Calculated properties

Crystal, Case, Functional, Remark, "Core-level F 1s binding-energy shift relative to F bonded to Ta in gaseous TaF5, a mean over 5 such atoms [eV]"
"hydroxylated monoclinic HfO2(-111), with 2.3 terminal OH and 2.3 bridging OH per nm²", "F atom (bonded to Ta, and to Hf of the surface; F-Ta 2.19 Å, F-surface Hf 2.10 Å) of intact adsorbed TaF5, coverage 0.76 per nm²", HSE06 ΔSCF on r2SCAN+rVV10 geometries, "not checked against measurements; partly dissociated, with a bond stretched by over 18%; a bond of the surface opens", -3.06